Crystal; Symmetry; Case; Functional; Remark; Result
trigonal In2Al4PAs5; P3m1; -; PBEsol; -; density of states within about 0.4 eV of the Fermi energy 0.302 states/eV per atom
monoclinic TaMo3Se5Te3; Pm; -; PBE+D3(BJ); doubtful: the average over energy may be far from the value at the Fermi level itself, and can even change the other way; density of states within about 0.4 eV of the Fermi energy 0.313 states/eV per atom
FeSb2; Pnnm; -; PBEsol; doubtful; "density of states within about 0.4 eV of the Fermi energy 0.667 states/eV per atom; electron spin polarization in an energy window around EF -57.38 %"
Mg5Hg3; P63/mcm; +1.5% shear strain between [1-100] and [11-20]; PBE; doubtful; "density of states within about 0.4 eV of the Fermi energy 0.316 states/eV per atom; strain energy 0.420 meV per atom"
CuZnO2; P3m1; -; PBEsol; -; density of states within about 0.4 eV of the Fermi energy 0.697 states/eV per atom
WMo2VS8; Pmm2; -1.5% biaxial strain in the (100) plane; PBE; -; density of states within about 0.4 eV of the Fermi energy 0.243 states/eV per atom
SrCaPt6O8; Pm-3; -; PBE; -; density of states within about 0.4 eV of the Fermi energy 0.216 states/eV per atom
orthorhombic MnFe2Ni9; Cmmm; -; LAK; -; "density of states within about 0.4 eV of the Fermi energy 0.413 states/eV per atom; electron spin polarization in an energy window around EF -37.57 %; maximum local spin moment 3.625 μ_B"